Computed values

r2SCAN gives DyPd2Ga (space group Fm-3m) (remark: 4f moments left out) a net moment of 0.00 μB per atom. r2SCAN predicts that CaPt4Ge12 (space group Im-3) has a net moment of 0.00 μB per atom.